We ran DFT (PBEsol) on CoNi<sub>3</sub>Pt<sub>4</sub>Si<sub>8</sub> in Pm, monoclinic and found that its N(E) within ~0.4 eV of E<sub>F</sub> is 0.255 states/eV per atom.

We ran HSE06 hybrid DFT on the AlAsIn<sub>2</sub>Sb<sub>2</sub> (100) surface in I-4m2, tetragonal (slab thickness = 8.8 Å) and found that its calculated min. direct gap is 1.391 eV.

When I<sub>3</sub>InSn in C2/m, monoclinic is calculated with DFT (PBEsol), the volume per atom is 39 Å³/atom.

When a Br-for-I substitution in I<sub>6</sub>Na<sub>2</sub>Tc in R-3, rhombohedral (1-in-24 replacement) is calculated with rVV10, the ΔE<sub>sub</sub> is -0.3 eV.

When FrICl2 in R-3m is calculated with DFT (PBEsol), the Debye temperature (elastic) is 115.2 K.

We ran DFT (PBEsol) on the (010) surface of LiVTiSe4 in Cm (8.7 Å film) and found that its N(E) within ~0.2 eV of E<sub>F</sub> is 0.433 states/eV per atom, its near-E<sub>F</sub> spin polarization is 36.20 % and its maximum local spin moment is 1.619 Bohr magnetons.

When Ba2LaRuO6 in Fm-3m is calculated with DFT (PBEsol) (remark: not the ground state), the ΔE<sub>f</sub> is -2.4 eV per atom.

We ran DFT-LDA on a neutral Mn vacancy defect in CuMnSe<sub>4</sub>Sn in Imma, orthorhombic (28-atom supercell) and found that its N(E) within ~0.4 eV of E<sub>F</sub> is 0.492 states/eV per atom, its near-E<sub>F</sub> spin polarization is 8.60 %, its net μ<sub>spin</sub> per cell is 9.232 Bohr magnetons and its maximum local spin moment is 3.574 Bohr magnetons.